DFT results

Crystal  Symmetry  Method  Remark  Mixing energy relative to PbS and SrS in the Fm-3m structure [meV atom⁻¹]
PbSrS2  P4/mmm  RPA@r2SCAN  doubtful: it includes the strain energy of another functional's geometry  -4.818